Simulation summary

With LDA, we obtain for Ti2Pt2SnSi (space group P-4m2) an energy of mixing from TiPtSn and TiPtSi in the F-43m structure of 20.16 meV/atom.
With HSE06, we obtain for Ti4Pt4Sn3Si (space group P-43m) (remark: doubtful: it includes the strain energy of another functional's geometry) an energy of mixing from TiPtSn and TiPtSi in the F-43m structure of 16.59 meV/atom.